Calculated properties

Formula	Functional	Remark	Result
a-Ge19Te81 (at.%)	r2SCAN+rVV10	a learned potential made the glass	c_v (harmonic, 500 K) 0.211 J/g·K; c_v (harmonic, 600 K) 0.211 J/g·K
a-(SnO2)0.66(SiO2)0.2(MgO)0.14	r2SCAN+rVV10	a learned potential made the glass	c_v (harmonic, 100 K) 0.173 J/g·K; c_v (harmonic, 150 K) 0.264 J/g·K; c_v (harmonic, 200 K) 0.337 J/g·K; c_v (harmonic, 250 K) 0.393 J/g·K; c_v (harmonic, 300 K) 0.436 J/g·K; c_v (harmonic, 400 K) 0.494 J/g·K
a-Ge42As17Sb10Te31 (at.%)	r2SCAN+rVV10	a learned potential made the glass	c_v (harmonic, 500 K) 0.259 J/g·K; c_v (harmonic, 600 K) 0.260 J/g·K
Co67B33 amorphous alloy (at.%)	DFT-r2SCAN	a learned potential made the glass	c_v (harmonic, 500 K) 0.534 J/g·K; c_v (harmonic, 600 K) 0.547 J/g·K
a-Zr0.64Y0.36O1.32N0.33	r2SCAN+rVV10	a learned potential made the glass	c_v (harmonic, 500 K) 0.515 J/g·K; c_v (harmonic, 600 K) 0.530 J/g·K
amorphous As28Ge21Te29Se22	r2SCAN+rVV10	a learned potential made the glass	c_v (harmonic, 100 K) 0.198 J/g·K; c_v (harmonic, 150 K) 0.233 J/g·K; c_v (harmonic, 200 K) 0.249 J/g·K; c_v (harmonic, 250 K) 0.258 J/g·K; c_v (harmonic, 300 K) 0.263 J/g·K; c_v (harmonic, 400 K) 0.268 J/g·K
Si-Na-Zr-Ti-O glass (cation ratio Si:Na:Zr:Ti = 53:26:12:9)	r2SCAN+rVV10	a learned potential made the glass	c_v (harmonic, 100 K) 0.290 J/g·K; c_v (harmonic, 150 K) 0.432 J/g·K; c_v (harmonic, 200 K) 0.543 J/g·K; c_v (harmonic, 250 K) 0.632 J/g·K; c_v (harmonic, 300 K) 0.703 J/g·K; c_v (harmonic, 400 K) 0.807 J/g·K
a-(ZrO2)0.83(Ta2O5)0.17	r2SCAN+rVV10	a learned potential made the glass	c_v (harmonic, 100 K) 0.155 J/g·K; c_v (harmonic, 150 K) 0.239 J/g·K; c_v (harmonic, 200 K) 0.304 J/g·K; c_v (harmonic, 250 K) 0.353 J/g·K; c_v (harmonic, 300 K) 0.388 J/g·K; c_v (harmonic, 400 K) 0.434 J/g·K
amorphous Ni59Al22Nb12W7	DFT-r2SCAN	a learned potential made the glass; some cells are partly ordered	c_v (harmonic, 500 K) 0.373 J/g·K; c_v (harmonic, 600 K) 0.377 J/g·K
a-B38C31N20H11 (mass density 3.148 g cm⁻³)	r2SCAN+rVV10	a learned potential made the glass; the glass is under strong stress	c_v (harmonic, 500 K) 1.36 J/g·K; c_v (harmonic, 600 K) 1.56 J/g·K
a-N40Si60 (mass density 2.467 g cm⁻³)	r2SCAN+rVV10	a learned potential made the glass	c_v (harmonic, 100 K) 0.216 J/g·K; c_v (harmonic, 150 K) 0.381 J/g·K; c_v (harmonic, 200 K) 0.520 J/g·K; c_v (harmonic, 250 K) 0.633 J/g·K; c_v (harmonic, 300 K) 0.722 J/g·K; c_v (harmonic, 400 K) 0.846 J/g·K
Co53Fe27Zr14Si6 amorphous alloy (at.%)	DFT-r2SCAN	a learned potential made the glass; some cells are partly ordered	c_v (harmonic, 100 K) 0.232 J/g·K; c_v (harmonic, 150 K) 0.308 J/g·K; c_v (harmonic, 200 K) 0.346 J/g·K; c_v (harmonic, 250 K) 0.367 J/g·K; c_v (harmonic, 300 K) 0.379 J/g·K; c_v (harmonic, 400 K) 0.392 J/g·K